Simulation summary

crystal & symmetry & method & result \\
\hline
Co$_{2}$K$_{4}$Rb$_{2}$O$_{5}$ & P4$_{2}$/mnm & r2SCAN+U & shear modulus 10.0 GPa; Young modulus 27.6 GPa; transverse contraction ratio 0.39; ρ$_{calc}$ 3.32 g/cm3; bulk modulus under hydrostatic loading 40.5 GPa; universal anisotropy index (5G_V/G$_{R}$ + K$_{V}$/K$_{R}$ − 6) 4.8 \\
Ga$_{2}$Cu$_{4}$Ba$_{3}$ & C2/m & r2SCAN & Ba 5d PDOS at E$_{F}$ (states/eV/Ba atom) 0.74; Cu 3d PDOS at E$_{F}$ (states/eV/Cu atom) 0.14; Ga 4s PDOS at E$_{F}$ (states/eV/Ga atom) 0.057; Ga 4p PDOS at E$_{F}$ (states/eV/Ga atom) 0.87 \\
AlGa$_{2}$Zr$_{2}$ & C2/m & r2SCAN & Zr 4d PDOS at E$_{F}$ (states/eV/Zr atom) 0.79; Ga 4s PDOS at E$_{F}$ (states/eV/Ga atom) 0.010; Ga 4p PDOS at E$_{F}$ (states/eV/Ga atom) 0.13; Al 3p PDOS at E$_{F}$ (states/eV/Al atom) 0.11 \\
Ba$_{4}$AsS$_{2}$Br & P2/m & r2SCAN+rVV10 & heat of formation -2.14 eV per atom \\
bcc elemental iron & - & r2SCAN & real part ε$_{1}$ of the complex permittivity for 633 nm light -0.06; imaginary dielectric function ε$_{2}$(633 nm) 18 \\
In$_{5}$Mg$_{5}$Ba$_{2}$ & Pmmm & r2SCAN & bare plasma frequency ω$_{pl}$ 4.25 eV; root-mean-square Fermi velocity 6.85 ×10⁵ m/s; ρ$_{0λ}$ product 19.8 ×10⁻¹⁶ Ω m²; lowest free-carrier plasma energy 3.92 eV; maximum plasma frequency 4.81 eV; figure of merit ρλ along the optimal transport axis 16.5 ×10⁻¹⁶ Ω m² \\
Na$_{3}$TlP$_{2}$O$_{8}$ & C2/m & HSE06 & computed minimum direct energy gap 3.93 eV; computed SOC-corrected band gap 3.62 eV; computed E$_{g}$^dir (with SOC) 3.94 eV \\
RhHf$_{2}$Ge & P2$_{1}$/m & r2SCAN & reflectance at 450 nm 43 %; reflectance at 550 nm 48 %; reflectance at 633 nm 50 %; reflectance at 650 nm 50 % \\